Simulation summary

bixbyite In2O3 (space group Ia-3), Mg on In's site, charge 0, spin 1/2, on the In site with 6 O at a mean 2.19 Å, about C2 symmetry, nucleus: In with 6 O at 2.12 to 2.23 Å, 2.23 Å from the atom with the most spin, mean of 2 alike
functional: r²SCAN on HSE06 geometries
remark: a lower, rearranged state exists; the isotropic part lacks core polarization
A$_{iso}$(¹¹⁵In): -61.3 MHz
anisotropic ¹¹⁵In hyperfine interaction constant b (A∥ = a + 2b): -1.69 MHz

IGZO (space group P2/m, monoclinic), complex of a substitutional Li impurity at the Zn site and the H interstitial (Li$_{\mathrm{Zn}}$–H$_{\mathrm{i}}$), Ga and Zn ordered in rows, charge +1, spin 1/2, about C1 symmetry, nucleus: In with 6 O at 2.14 to 2.29 Å and 1 H at 2.41 Å, 4.75 Å from the atom with the most spin
functional: HSE06
remark: the isotropic part lacks core polarization
A$_{iso}$(¹¹⁵In): -23.3 MHz
anisotropic ¹¹⁵In hyperfine interaction constant b (A∥ = a + 2b): 0.56 MHz